DFT results

Compound & Symmetry & Case & Functional & net magnetization [μB/atom] \\
\hline
Sc$_5$FeZn$_4$(110) surface & P4/mmm & 9.1 Å thick film & DFT-HSE06 & 0.0 \\
CaCo$_2$As$_2$(100) surface & P4/nmm & 6.1 Å thick film & DFT-PBEsol & 0.0 \\
IrCo(001) surface & Pnma & 10.3 Å thick film & DFT-r2SCAN & 1.3 \\
Pt$_2$PdNi$_3$(11-20) surface & P3m1 & 4.0 Å thick film & DFT-PBEsol & 0.6 \\